| Formula | System | Theory | Remark | Result |
|---|---|---|---|---|
| a-ZnSnO3 | reaction Zn-O + H2O → Zn-OH + H-O of one molecule with one Zn-O bond, at one 2.01 Å bond picked for a low transition state, with the attacked Zn bonded to 4 O, and the leaving O to 2 Sn and 1 Zn at angles of 98° and 132° to the bond | r2SCAN+rVV10 | barely checked against measurements; a learned potential made the glass; other bonds change too; probably about 0.2 eV too low, to judge by coupled cluster on molecules; the search is unsure in glasses with a metal | activation energy relative to the molecule's lowest-energy state next to the bond 0.46 eV |
| Ge(110), with one F on each top Ge atom | etch step (*Ge)GeF3 + HF(g) → *GeH + GeF4(g) (HF breaking the last Ge-Ge back bond; once the site has reacted with 2 F2), 1.36 nm² cell | r2SCAN+rVV10 | this method missed its lab check on barriers | E_a (from the adsorbed state) 1.97 eV; saddle-point energy relative to the separated-reactant asymptote 1.71 eV |
| 3C-SiC(001)-2×1, otherwise covered with H | reaction NH2* → NH* + H* (decomposition of an adsorbed fragment; the group's H moves to a surface Si atom that is bonded to its site) at the two atoms of one dimer (Si-NH2 and bare Si), 1.52 nm² cell | RPBE//r2SCAN+rVV10 | r2SCAN+rVV10 missed its lab check on barriers; the reference surface relaxed to a lower form | reaction barrier 2.35 eV |
| α-cristobalite SiO2(101) with a single-silanol surface concentration of 4.9 × 10¹⁴ cm⁻² | reaction O-SiHCl2* + NH3 → O-SiCl2(NH2)* + H2 (co-reactant's ligand exchange; following O-H* + SiHCl3 → O-SiHCl2* + HCl; the grafted Si is bonded to one O of the surface), 1.63 nm² cell | HSE06-D3(BJ)//r2SCAN+rVV10 | r2SCAN+rVV10 missed its lab check on barriers | activation energy E_a measured from the adsorbed state 1.50 eV; saddle-point energy relative to the reactant asymptote 0.78 eV; reverse energy barrier from the product state before desorption 1.57 eV |
| (111) surface of silicon with every outermost atom terminated by a single hydrogen atom | etch step (*Si)SiBr3 + HBr(g) → *SiH + SiBr4(g) (HBr breaking the last Si-Si back bond; once the site has reacted with 2 HBr), 1.15 nm² cell | RPBE//r2SCAN+rVV10 | r2SCAN+rVV10 missed its lab check on barriers | E_a (from the adsorbed state) 0.79 eV; saddle-point energy relative to the separated-reactant asymptote 0.83 eV; maximum energy increase from any state to any later state along the reaction path, counting desorption 0.83 eV |
| amorphous Si3N4 with NH2 and NH surface densities of 4.3 and 4.3 nm⁻² | etch step (*N)2(*NH)Si(NH2) + H2O(g) → (*N)2(*NH)Si(OH) + NH3(g) (H2O replacing NH2), at the Si that starts bonded to N at 1.71, N at 1.71, N at 1.81 and N at 1.85 Å, whose 1.71 Å bond breaks, 1.16 nm² cell | RPBE//r2SCAN+rVV10 | r2SCAN+rVV10 missed its lab check on barriers; its edge-sharing tetrahedra may be unusually reactive; one patch of a glass that a learned potential made; one site of one small amorphous model; other bonds change too; the surface is metastable, as it has a lower form | E_a (from the adsorbed state) 1.58 eV |
| hydroxylated α-Al2O3(0001), with 15.3 bridging OH per nm² | reaction O-H* + (O)2Zr(NMe2)2* → (O)3Zr(NMe2)* + HNMe2 (later ligand exchange; following O-H* + Zr(NMe2)4 → O-Zr(NMe2)3* + HNMe2 and then O-H* + O-Zr(NMe2)3* → (O)2Zr(NMe2)2* + HNMe2; the grafted Zr is bonded to two O and one OH of the surface), 1.37 nm² cell | rev-vdW-DF2//r2SCAN+rVV10 | r2SCAN+rVV10 missed its lab check on barriers | energy barrier 0.04 eV; reverse energy barrier from the product state before desorption 0.94 eV; overall barrier height including desorption, max(E_j − E_i) over all states i and later states j 0.97 eV |
| bare GaSb(110) surface | reaction SiH4(g) → SiH3* + H* (dissociative adsorption; SiH3 goes to the Ga atom and H to the Sb atom) at two bonded surface atoms (bare Ga and bare Sb), 1.58 nm² cell | rev-vdW-DF2//r2SCAN+rVV10 | r2SCAN+rVV10 missed its lab check on barriers | E_a from the adsorbed state 1.14 eV; ΔE_TS with reactants at infinite separation as reference 0.87 eV; backward reaction barrier 0.60 eV; max(E_j − E_i) over all states i and later states j of the reaction path 1.14 eV |
| GaN(0001), with OH on three in four of the top Ga atoms and H2O on the rest | etch step *Ga + *OH + HCl(g) + H2O(g) → *Ga-Cl + H2O(g) + H2O(g) (HCl turning OH into H2O, with H2O as the proton's relay), 1.05 nm² cell | r2SCAN+rVV10 | not checked against measurements; a barrierless path may exist; the polar slab has an unscreened field; the saddle may be that of another motion; the surface is metastable, as it has a lower form | activation barrier from an intermediate 0.63 eV; saddle-point energy relative to the separated reactants -1.02 eV; barrier for the reverse step, starting from an intermediate 0.57 eV |
| bare InP(110) surface | reaction Zn(CH3)2(g) → ZnCH3* + CH3* (dissociative adsorption; ZnCH3 goes to the P atom and CH3 to the In atom) at two top atoms that face each other across a trough (bare In and bare P), 1.47 nm² cell | ωB97M-V//r2SCAN+rVV10 | r2SCAN+rVV10 missed its lab check on barriers | E_a from the adsorbed state 0.30 eV; ΔE_TS with reactants at infinite separation as reference -0.66 eV; backward reaction barrier 0.20 eV; max(E_j − E_i) over all states i and later states j of the reaction path 0.30 eV |
| HfF4(100) | ligand transfer F* + TiCl4 → Cl* + TiFCl3, which hands Cl to a top Hf atom (originally bonded to 6 F; already with 1 Cl in place of as many F), 1.52 nm² cell | ωB97M-V//r2SCAN+rVV10 | r2SCAN+rVV10 missed its lab check on barriers; a lower path may exist; the barrier may be largely the molecule's release from another site | E_a from the adsorbed state 1.04 eV; saddle-point energy relative to the separated reactants 0.06 eV; transition-state energy relative to the adsorbed products 0.45 eV |
| hydroxylated monoclinic ZrO2(-111), with 2.3 terminal OH, 2.3 bridging OH and 2.3 H2O per nm² | etch step HCl(g) → Cl (on 1 Zr) + H (on 1 O) (HCl splitting its H-Cl bond, starting over Zr and O), 1.33 nm² cell | r2SCAN+rVV10 | not checked against measurements; no saddle was found | activation energy E_a referenced to the path's starting point 0.00 eV |
| otherwise H-passivated Si(001)-2×1 surface | reaction I* + H* → HI(g) (recombinative desorption) at the two atoms of one dimer (Si-I and Ge-H), 2.36 nm² cell | ωB97M-V//r2SCAN+rVV10 with a CCSD(T) cluster correction | r2SCAN+rVV10 missed its lab check on barriers; a lower path may exist; no saddle was found | reaction barrier 2.85 eV |
| bare anatase TiO2(101) | etch step NF3(g) → F (on 1 Ti) + F (on 2 Ti) + NF (on 1 O), which frees NOF, with the surface's Ti-O and Ti-O parted (NF3 breaking its N-F bond), 1.16 nm² cell | ωB97M-V//r2SCAN+rVV10 | not checked against measurements | E_a from the adsorbed state 1.18 eV; saddle-point energy relative to the separated reactants 0.75 eV; backward reaction barrier 4.63 eV; largest cumulative energy rise between any state and a later one on the reaction pathway 1.18 eV |
| clean GaAs(001)-c(4×4)β surface | reaction SbH3(g) → SbH2* + H* (dissociative adsorption) at the two atoms of one dimer (bare As and bare As), the dimer is the middle one of its block, 1.28 nm² cell | rev-vdW-DF2//r2SCAN+rVV10 | r2SCAN+rVV10 missed its lab check on barriers | E_a from the adsorbed state 1.25 eV; ΔE_TS with reactants at infinite separation as reference 0.97 eV; max(E_j − E_i) over all states i and later states j of the reaction path 1.25 eV |
| hydroxylated β-Ga2O3(010) with a terminal-OH coverage of 5.8 per nm² and a bridging-OH coverage of 5.8 per nm² | reaction O-H* + ZnCl2 → O-ZnCl* + HCl (first ligand exchange), 1.37 nm² cell | ωB97M-V//r2SCAN+rVV10 | r2SCAN+rVV10 missed its lab check on barriers; a higher saddle may lie on the way; a lower path may exist; the saddle covers only a later part of the step | E_a from the adsorbed state 1.32 eV |